First-principles data

## Al2Ti in Cmmm, v(Al), Al on Wyckoff site 4j, axes chosen so that a < b
LAK + defect scattering theory results
remark: not checked against measurements
isotropic average of the dilute-limit defect resistivity per at.%: 27.9 μΩ cm per at.%

## glassy InGaZnO4, Zn atom (bonded to 4 O; 3.73 Å from the defect) at interstitial H (charge -1; as a hydroxyl; nearest metals Zn at 2.4 Å, Zn at 2.4 Å, Zn at 2.5 Å, In at 2.7 Å and Ga at 2.8 Å)
DFT-r2SCAN results
remark: such values missed their lab check; a learned potential made the glass; metals trap two of the electrons, and in HSE06 such forms are almost never as stable as charge +1; includes a lasting rearrangement of the glass
⁶⁷Zn quadrupolar coupling constant C_Q: 23.1 MHz
electric-field-gradient (EFG) asymmetry η: 0.82

## gas-phase dissociative electron attachment e⁻ + WMe3 → WMe2 + CH3⁻
CCSD(T)//ωB97X-D3(BJ) results
remark: not checked against measurements
thermochemical onset at 0 K: 2.89 eV

## a free-standing (001) film of 6 cation layers cut from polar orthorhombic (Pca21) HfO2, polar axis c, with 1 × (O replaced by 2 F) on each face per 26 Å² cell, faces named by its polarization as cut
HSE06 on r2SCAN+rVV10 geometries results
remark: not checked against measurements; the film left that phase as it relaxed, and what it became depends on the search; the k-mesh can miss a band edge
ionization energy I at the face with positive polarization charge: 8.53 eV
ionization energy of the negative polar surface: 8.67 eV
electron affinity (EA) on the face with positive polarisation charge: 3.05 eV
EA of the negatively polarized surface: 3.18 eV
computed energy gap (counting any surface states): 5.49 eV

## gas-phase dissociative electron attachment e⁻ + GaCpMe → GaMe + Cp⁻
B2GP-PLYP-D3(BJ)//ωB97X-D3(BJ) results
remark: not checked against measurements
thermochemical onset at 0 K: -0.51 eV

## amorphous oxide with a metal composition of In:Ga:Zn = 1:3:6, Zn atom (neighbours O at 1.91, 2.04 and 2.08 Å; nearest metal Zn at 2.58 Å; 2.01 Å from the defect) with the most spin in its sphere at an O vacancy holding one H (charge 0; as H on metal; the missing O was bonded to 4 Zn; nearest metals Zn at 2.0 Å, Zn at 2.0 Å, Zn at 2.0 Å, Zn at 2.2 Å and Zn at 3.2 Å)
HSE06 on r2SCAN geometries results
remark: not checked against measurements; a learned potential made the glass; it may ionize in a larger cell; the isotropic part lacks core polarization; this form is never the stable one in HSE06
isotropic part of the ⁶⁷Zn hyperfine interaction: 430 MHz
smallest-magnitude principal value of the ⁶⁷Zn hyperfine tensor: 418 MHz
intermediate-magnitude principal value of the ⁶⁷Zn hyperfine tensor: 419 MHz
largest-magnitude ⁶⁷Zn A-tensor principal component: 453 MHz

## the aqueous cleavage of the Si-O bond of Si(OH)F2-OSiH3 (a cluster model of SiO2) by water (helped by ethylenediamine), 3 further explicit waters, etchant at 1 mol/L, an alternative to the lowest path found, associative path
ωB97M-V/C-PCM//B3LYP-D4 results
remark: this method missed its lab check
effective activation Gibbs energy at 25 °C (maximum rise above the lowest preceding minimum, reactants included): 60.3 kJ mol⁻¹

## AlBr2I adsorbed on Al-terminated Al3Ti(110)
detailed balance with unit sticking on r2SCAN+rVV10//rev-vdW-DF2 results
remark: the same calculation in rev-vdW-DF2 missed its lab check on binding energies
log10(k_des/s⁻¹) at 200 °C: -6.8
log10(k_des/s⁻¹) at 300 °C: -2.6
log10(k_des/s⁻¹) at 400 °C: 0.3

## isolated neutral Si–Sr atom pair, lowest unrestricted SCF solution located
scalar-relativistic r2SCAN results
⟨S²⟩(R = 1.8 Å): 0.00
⟨S²⟩(R = 2 Å): 0.00
⟨S²⟩(R = 2.2 Å): 2.01
⟨S²⟩(R = 2.4 Å): 2.56
⟨S²⟩(R = 2.6 Å): 2.58

## isolated neutral F–Rb atom pair, lowest-lying state found, measured from the free-atom dissociation limit
scalar-relativistic Hartree-Fock results
remark: not checked against measurements
interaction potential at an internuclear distance of 1 Å: 52.29 eV
interaction potential at an internuclear distance of 1.1 Å: 33.10 eV
interaction potential at an internuclear distance of 1.2 Å: 21.50 eV
interaction potential at an internuclear distance of 1.3 Å: 14.03 eV
interaction potential at an internuclear distance of 1.4 Å: 8.844 eV
interaction potential at an internuclear distance of 1.5 Å: 5.068 eV

## TiN (100), bare, reaction Ru(C6H6)(chd) → Ru(chd)* + C6H6* (Ru(C6H6)(chd) = (benzene)(1,3-cyclohexadiene)ruthenium) at a full inhibitor layer of aniline (bound by aniline → C6H6N* + ½ H2; 4.5 per nm²), 1.78 nm² surface unit cell, gas-phase pressure of 10 Pa
transition-state theory on rev-vdW-DF2//r2SCAN+rVV10 results
remark: not checked against measurements; a structure isn't fully relaxed; from a constrained structure, not a true saddle; the final products' energy is unknown; with estimated vibrations
log₁₀ of the net reaction rate per surface site (s⁻¹) at 150 °C, side reactions ignored: -75.5
log₁₀ of the net reaction rate per surface site (s⁻¹) at 250 °C, side reactions ignored: -61.3
log₁₀ of the net reaction rate per surface site (s⁻¹) at 350 °C, side reactions ignored: -51.6

## self-trapped holes (a peroxide at charge +2) in amorphous In-Ga-Zn oxide (In:Ga:Zn = 2:1:2), on atoms within a few Å of an O site at the top of the valence band, originally bonded to Ga at 1.90 Å, Zn at 1.94 Å, Zn at 2.04 Å, In at 2.11 Å, Fermi level at the conduction band minimum, against the perfect film
DFT-HSE06 results
remark: a learned potential made the glass; not checked against measurements, and a related check on crystals missed; a single hole may be bound too weakly; one site in one model; includes a lasting rearrangement of the glass
formation energy in charge state +1: 1.90 eV